PBEsol on HSE06 geometries gives a pair made of interstitial C and a Si substitutional (Cᵢ–Si_C) in cubic diamond (carbon) (charge +1, spin 1/2, about Cs symmetry, nucleus: C with 3 C at 1.30 to 1.44 Å, part of the defect and with the most spin) an isotropic HFCC for ¹³C of 112 MHz, an anisotropic ¹³C HFC A_aniso (A∥ = A_iso + 2A_aniso) of 60.7 MHz and an atomic spin population (Voronoi partitioning) of 0.516 electrons.